Simulation summary

When Al4Cu4MoV3 (I4mm, no. 107) is calculated with r²SCAN, the mass density is 6.282 g/cm^3, the mean nearest-neighbour (NN) spacing is 2.513 Å, the a is 4.374 Å, the lattice parameter c is 16.88 Å, the average nearest-neighbor distance around V (CN = 14) is 2.783 Å and the average nearest-neighbor distance around Mo (CN = 14) is 2.782 Å.

When ordered GaP0.8Sb0.2 (I-4m2, no. 119) is calculated with vdW-DF3-opt2, the calculated direct band gap is 0.581 eV.